Q: What does r2SCAN+rVV10//rev-vdW-DF2 give for the reaction NH* + O* → OH* + N* on Ru/Si-terminated CsCl-type RuSi(110) (remark: not checked against measurements)?
A: The reaction energy relative to isolated adsorbed species, without coadsorbate interactions is 0.84 eV.

Task: estimate the rev-vdW-DF2//r2SCAN+rVV10 result for the reaction Hf(NMe2)4 → Hf(NMe2)3* + NMe2* (Hf(NMe2)4 = tetrakis(dimethylamido)hafnium) at a full inhibitor layer of methanethiol (bound by MeSH → CH3S* + ½ H2; 8.1 per nm²), less one molecule per cell, on bare tungsten(110) (in-plane cell area 1.48 nm²) (remark: not checked against measurements; the inhibitors move aside, over an unknown barrier; the reference layer relaxed to a lower form).
Answer: E(adsorbed products) − E(separated reactants) 2.35 eV

Q: What does rev-vdW-DF2 give for the loss of one N atom from adsorbed HCN to the Al/Ir-terminated IrAl(110) surface, leaving CH* and N* (remark: not checked against measurements)?
A: The reaction energy relative to isolated adsorbed species, without coadsorbate interactions is 0.41 eV.

Task: estimate the rev-vdW-DF2 result for the reaction Ti(NH3)Br4* → Ti(HBr)(NH2)Br3* on N/Ti-terminated TiN(100) (remark: this method puts whole depositions too far uphill; a bond is so stretched that an adsorbate may be little more than its pieces).
Answer: reaction energy relative to isolated adsorbed species, without coadsorbate interactions 1.32 eV

Q: What does RPBE//rev-vdW-DF2 give for SiF(CH3)2(a) → SiFCH3(a) + CH3(a) on the molybdenum (110) surface (remark: not checked against measurements)?
A: The reaction energy relative to isolated adsorbed species, without coadsorbate interactions is -0.12 eV.

Task: estimate the PBE0-D3(BJ) on r2SCAN+rVV10 geometries result for the reaction Si-O + H2 → Si-H + H-O of one molecule with one Si-O bond in organosilicate glass (SiCOH) with 25% of the bridging O atoms replaced by CH2 (Si32C16O48H32 supercell) (scission of a representative 1.63 Å bond, with 4 O around the attacked silicon and 2 Si subtending 128° at the leaving oxygen) (remark: the same calculation in r2SCAN+rVV10 missed its lab check on reaction energies; the glass is a bond-switching model).
Answer: product-state energy with the free molecule plus empty glass as the zero of energy (negative = more stable) 1.79 eV

Q: What does rev-vdW-DF2 give for the reaction cyclo[CCHCHCHCH]* → cyclo[CCCHCHCH]* + H* on Co/Si-terminated CoSi(100) (remark: not checked against measurements)?
A: The reaction energy relative to isolated adsorbed species, without coadsorbate interactions is 0.58 eV.

Q: What does RPBE//rev-vdW-DF2 give for the reaction HCOOH* → CHOH* + O* on Rh(211) precovered with 1.7 hfac per nm² (1.78 nm² cell, hfac: hexafluoroacetylacetonate) (remark: not checked against measurements; the search may have missed a lower arrangement of the layer)?
A: The reaction energy relative to isolated adsorbed species, without coadsorbate interactions is 0.14 eV.

Task: estimate the optB88-vdW//rev-vdW-DF2 result for SiClI3(ads) → SiClI2(ads) + I(ads) on Si-terminated TaSi2(10-12) (remark: not checked against measurements; the surface itself rearranges).
Answer: reaction energy relative to isolated adsorbed species, without coadsorbate interactions -1.60 eV

Q: What does r2SCAN+rVV10//rev-vdW-DF2 give for the CH2C(CH2)O + O → CH2C(CH)O + OH reaction with all species adsorbed on Cu(111) (remark: not checked against measurements)?
A: The reaction energy relative to isolated adsorbed species, without coadsorbate interactions is 0.45 eV.

Q: What does RPBE//rev-vdW-DF2 give for the reaction CF* → C* + F* on Ir(211) (remark: not checked against measurements)?
A: The reaction energy relative to isolated adsorbed species, without coadsorbate interactions is -0.08 eV.

Q: What does optB88-vdW//r2SCAN+rVV10 give for the reaction O-[C4H12NSi]* + RuCp2 → O-Ru(C5H5)* + [C4H12NSi]C5H5 (RuCp2 = bis(cyclopentadienyl)ruthenium) at a full inhibitor layer of bis(dimethylamino)dimethylsilane (bound by SiMe2(NMe2)2 + H* → SiC4H12N* + C2H7N; 2.1 per nm²) on a-SiO2 with a surface OH coverage of 4.1 per nm² (in-plane cell area 1.45 nm²) (remark: not checked against measurements; one patch of a glass that a learned potential made; the slab has a lower form)?
A: The E(adsorbed products) − E(separated reactants) is 2.67 eV and the reaction energy to the fully separated products, referenced to the separated reactants is 3.41 eV.